{"compound": "LaNi6Si4", "space_group": "P-6m2", "method": "HSE", "DOS near EF (about ±0.4 eV) [states/eV per atom]": 0.425}